Crystal; Space group; Functional; Calculated band-gap energy [eV]
Sr₄CuAg₃ intermetallic; Pmm2, orthorhombic; DFT-r2SCAN; 0.00